Within HSE06 ΔSCF on r2SCAN+rVV10 geometries, an N atom (in a molecule with no bond to the surface; bonded to 2 H and C) of intact adsorbed aniline on amorphous SiO2 with 4.1 Si-CH3 per nm² (coverage 0.69 per nm²) (remark: not checked against measurements; one small patch, and a learned potential made the glass) is found to have a core-level N 1s binding-energy shift (relative to N bonded to 2 H and C in gaseous aniline) of -1.65 eV.

An N atom (in C8H21HfN2O; bonded to 2 C and Hf, and to Hf of the surface) of the adsorbed product of the step O-Hf(NEt2)3* + H2O → O-Hf(NEt2)2(OH)* + HNEt2 (earlier: Hf(NEt2)4 binds at O-H and loses NEt2 as HNEt2) on hydroxylated monoclinic HfO2(-111), with 2.3 terminal OH and 2.3 bridging OH per nm² (coverage 0.76 per nm²) was studied in PBEsol ΔSCF on r2SCAN+rVV10 geometries (remark: not checked against measurements; the product may have lower forms), where its core-level N 1s binding-energy shift (relative to N bonded to 2 C and Hf in gaseous Hf(NEt2)4) equals 0.51 eV.

An N atom (in C3H8N; bonded to 2 C, and to Si of the surface) of the adsorbed product of the step Hf(NEtMe)4 → Hf(NEtMe)3* + NEtMe* on clean Si(100)-p(2×2) surface with asymmetric dimers (surface coverage 0.85 nm⁻²) was studied in r2SCAN ΔSCF on r2SCAN+rVV10 geometries (remark: not checked against measurements; the product may have lower forms), where its core-level N 1s binding-energy shift (relative to N bonded to 2 C and Hf in gaseous Hf(NEtMe)4) equals 0.26 eV, its initial-state part of the N 1s shift (relative to N bonded to 2 C and Hf in gaseous Hf(NEtMe)4) equals 1.62 eV and its final-state (screening) part of the N 1s shift (relative to N bonded to 2 C and Hf in gaseous Hf(NEtMe)4) equals -1.36 eV.

The complex formed by Si-site Mg and N-site O in beta-silicon nitride (space group No. 176) (charge -1, on the N site with 3 Si at 1.73 Å, atom: N with 2 Si at 1.65 Å and 1 Mg at 1.93 Å, 1.9 Å from the defect) was studied in PBEsol ΔSCF on r2SCAN geometries (remark: such values missed their lab check), where its core-level N 1s binding-energy shift (relative to the same site in the perfect crystal) equals -2.05 eV and its core-level N 1s binding-energy shift (relative to the mean over N's sites in the perfect crystal) equals -1.96 eV.

Al-site P in wurtzite aluminum nitride (space group No. 186) (charge +2, atom: N with 1 P at 1.69 Å and 3 Al at 2.01 Å, 1.7 Å from the defect) was studied in HSE06 ΔSCF on r2SCAN geometries (remark: such values missed their lab check), where its core-level N 1s binding-energy shift (relative to the perfect crystal) equals 2.49 eV.

Within r2SCAN ΔSCF, Ga-site As in α-gallium(III) nitride (charge 0, atom: N with 1 As at 1.93 Å and 3 Ga at 1.96 to 2.00 Å, 1.9 Å from the defect) (remark: such values missed their lab check) is found to have a core-level N 1s binding-energy shift (relative to the perfect crystal) of 0.45 eV, an initial-state part of the N 1s shift (relative to the perfect crystal) of 0.69 eV and a final-state (screening) part of the N 1s shift (relative to the perfect crystal) of -0.24 eV.

Within r2SCAN ΔSCF on r2SCAN+rVV10 geometries, an N atom (in CH3N; bonded to C, and to 3 Ru of the surface) of the adsorbed product of the step NMe2* → NMe* + CH3* (earlier: NMe2 is adsorbed alone) on bare Ru(0001) surface (surface coverage 0.99 nm⁻²) (remark: not checked against measurements; the product may have lower forms) is found to have a core-level N 1s binding-energy shift (relative to N bonded to H and 2 C in gaseous HNMe2, after adding the adsorbate-free surface's work function) of -2.05 eV, an initial-state part of the N 1s shift (relative to N bonded to H and 2 C in gaseous HNMe2, after adding the adsorbate-free surface's work function) of 2.59 eV and a final-state (screening) part of the N 1s shift (relative to N bonded to H and 2 C in gaseous HNMe2, after adding the adsorbate-free surface's work function) of -4.64 eV.

An N atom (in H3N2; bonded to 2 H and N, and to Mo of the surface) of the adsorbed product of the step N2H4 → NHNH2* + H* (N2H4 dissociates at a bond to H) on Mo(110)-(2×1) with 0.5 ML of O in threefold hollow sites (surface coverage 0.89 nm⁻²) was studied in PBEsol ΔSCF on r2SCAN+rVV10 geometries (remark: not checked against measurements; the product may have lower forms), where its core-level N 1s binding-energy shift (relative to N bonded to 2 H and N in gaseous N2H4, after adding the adsorbate-free surface's work function) equals -0.18 eV.

Within PBEsol ΔSCF on HSE06 geometries, an N atom (bonded to 1 Si at 1.84 Å, 1 Al at 1.91 Å and 2 Ga at 1.98 to 2.06 Å; 5.1 Å from the defect's centre; 0.7 Å into the Al0.25Ga0.75N from the interface at the N face (000-1) of Al0.25Ga0.75N) at an N vacancy (charge +2; spin moment 1 μB; 1.8 Å into the amorphous Si3N4 from the interface at the N face (000-1) of Al0.25Ga0.75N) in a stack of Si3N4 on the polar faces of Al0.25Ga0.75N (remark: atoms' shifts narrowly missed their lab check; one small model of the interface; the mean of any spin-split line; not converged with the cell's size) is found to have a core-level N 1s binding-energy shift (relative to the mean line inside the Al0.25Ga0.75N without the defect) of 1.14 eV.

An N atom (in C9H24HfN3; bonded to 2 C and Hf, and to Ti of the surface; one of 2 alike) of the adsorbed product of the step Hf(NEtMe)4 → Hf(NEtMe)3* + NEtMe* on clean (100)-oriented TiN surface (surface coverage 0.86 nm⁻²) was studied in RPBE ΔSCF on r2SCAN+rVV10 geometries (remark: not checked against measurements; the product may have lower forms; the hole is probably overscreened in this small cell), where its core-level N 1s binding-energy shift (relative to N bonded to 2 C and Hf in gaseous Hf(NEtMe)4, after adding the adsorbate-free surface's work function) equals -0.77 eV.